compound  case  theory  remark  core-level O 1s binding-energy shift (relative to the mean line inside the amorphous ZrO2 without the defect) [eV]
non-crystalline ZrO₂ layer over a non-crystalline Al₂O₃ underlayer  O atom (bonded to 4 Zr at 2.13 to 2.27 Å; 2.3 Å from the defect's centre; 4.2 Å into the amorphous ZrO2 from the interface) at an O vacancy (charge 0; 5.5 Å into the amorphous ZrO2 from the interface) in a stack  r2SCAN ΔSCF on HSE06 geometries  atoms' shifts narrowly missed their lab check; one small model of the interface  0.18